Computed values

We ran DFT (r2SCAN) on Y2PdGa in Amm2 and found that its ε2^inter(3 eV) is 6.6 and its ε2^inter(5 eV) is 7.6.

We ran DFT (r2SCAN) on Ga2Ta2Zr in P4/mbm, tetragonal and found that its ε2^inter(0.5 eV) is 32, its ε2^inter(0.75 eV) is 26, its ε2^inter(1 eV) is 23, its ε2^inter(1.25 eV) is 23, its ε2^inter(1.5 eV) is 20 and its ε2^inter(2 eV) is 16.

We ran DFT (r2SCAN) on Ca2Zn2Al in C2/m and found that its ε2^inter(0.5 eV) is 79, its ε2^inter(0.75 eV) is 56, its ε2^inter(1 eV) is 33, its ε2^inter(1.25 eV) is 27, its ε2^inter(1.5 eV) is 24 and its ε2^inter(2 eV) is 14.

When CuPt2Sn in I4/mmm, tetragonal is calculated with DFT (r2SCAN), the ε2^inter(0.5 eV) is 17, the ε2^inter(0.75 eV) is 13, the ε2^inter(1 eV) is 14, the ε2^inter(1.25 eV) is 12, the ε2^inter(1.5 eV) is 11 and the ε2^inter(2 eV) is 12.

When Ca5In4Ga in P4/mmm is calculated with DFT (r2SCAN), the ε2^inter(3 eV) is 8.4 and the ε2^inter(5 eV) is 5.1.

We ran DFT (r2SCAN) on Ti2Mn2Ir2GaGe in P-4m2 and found that its ε2^inter(0.5 eV) is 38, its ε2^inter(0.75 eV) is 39, its ε2^inter(1 eV) is 33, its ε2^inter(1.25 eV) is 24, its ε2^inter(1.5 eV) is 22 and its ε2^inter(2 eV) is 19.

We ran DFT (r2SCAN) on MgPd2Au in Fm-3m and found that its ε2^inter(0.5 eV) is 28, its ε2^inter(0.75 eV) is 47, its ε2^inter(1 eV) is 37, its ε2^inter(1.25 eV) is 24, its ε2^inter(1.5 eV) is 26 and its ε2^inter(2 eV) is 13.

When Au3Sn2Sr in C2/m, monoclinic is calculated with DFT (r2SCAN), the ε2^inter(0.5 eV) is 60, the ε2^inter(0.75 eV) is 50, the ε2^inter(1 eV) is 41, the ε2^inter(1.25 eV) is 32, the ε2^inter(1.5 eV) is 31 and the ε2^inter(2 eV) is 21.

When AsNTi2 in R3m, rhombohedral is calculated with DFT (r2SCAN), the ε2^inter(0.5 eV) is 70, the ε2^inter(0.75 eV) is 53, the ε2^inter(1 eV) is 40, the ε2^inter(1.25 eV) is 30, the ε2^inter(1.5 eV) is 26 and the ε2^inter(2 eV) is 21.

We ran DFT (r2SCAN) on AuPdZn in Cm, monoclinic and found that its ε2^inter(0.5 eV) is 41, its ε2^inter(0.75 eV) is 25, its ε2^inter(1 eV) is 26, its ε2^inter(1.25 eV) is 23, its ε2^inter(1.5 eV) is 18 and its ε2^inter(2 eV) is 14.

We ran DFT (r2SCAN) on ScCu5Au6 in Cmmm and found that its ε2^inter(3 eV) is 12 and its ε2^inter(5 eV) is 5.7.

We ran DFT (r2SCAN) on Ge3Ta2Ti3 in P63/mcm, hexagonal and found that its ε2^inter(3 eV) is 11 and its ε2^inter(5 eV) is 12.

When Cr2GaW in P4/mmm, tetragonal is calculated with DFT (r2SCAN), the ε2^inter(3 eV) is 22 and the ε2^inter(5 eV) is 15.

When Ni12Pt2Si7 in P-6, hexagonal is calculated with DFT (r2SCAN), the ε2^inter(3 eV) is 10 and the ε2^inter(5 eV) is 8.9.

We ran r²SCAN+rVV10 on cubic antiperovskite Ba3OSn and found that its ε2^inter(0.5 eV) is 13, its ε2^inter(0.75 eV) is 12, its ε2^inter(1 eV) is 11, its ε2^inter(1.25 eV) is 10, its ε2^inter(1.5 eV) is 10 and its ε2^inter(2 eV) is 12.

When CaSi in Cmcm is calculated with DFT (r2SCAN), the ε2^inter(3 eV) is 14 and the ε2^inter(5 eV) is 7.9.